r²SCAN+rVV10 gives GeMo2O6 [No. 136] a visible light transmission (VLT) at 10 nm film thickness of 77 %, a Q_LSP (−ε′/ε″) at 633 nm of 0.00, a power reflection coefficient at 633 nm of 18 %, a 633 nm reflectivity contrast between light polarizations of 17 points, an average interband ε_2 from 800 to 2500 nm of 8.2 and an average C_abs/V of a small sphere in water (λ = 700–1350 nm) of 8.4 μm² per μm³.